PBEsol predicts that Ce2GeSi3 (P-6m2) has a bulk resistivity at room temperature of 24 μΩ cm.